Calculated properties

r²SCAN+U+rVV10 gives the cadmium manganese bromide CdMn$_{2}$Br$_{6}$ (C2/m) a zz component of the Cd electric-field-gradient tensor in its principal axis system of 1.08 ×10²¹ V/m², a η$_{Q}$(Cd) of 0.74, a zz component of the Mn electric-field-gradient tensor in its principal axis system of 0.36 ×10²¹ V/m², a η$_{Q}$(Mn) of 0.32, a Mn quadrupolar coupling magnitude of 2.86 MHz and a Mn NQR frequency ν$_{NQR}$ (highest line) of 0.841 MHz.

r²SCAN+rVV10 gives BaAg2Te2 (Pnma) an Ag 4d orbital occupancy per atom of 9.9, a VBM-referenced center of mass of the occupied Ag 4d partial DOS of -4.38 eV, a Ba 5p orbital occupancy per atom of 6.0, a VBM-referenced center of mass of the occupied Ba 5p partial DOS of -13.73 eV, a Te 5s orbital occupancy per atom of 1.8 and a VBM-referenced center of mass of the occupied Te 5s partial DOS of -11.14 eV.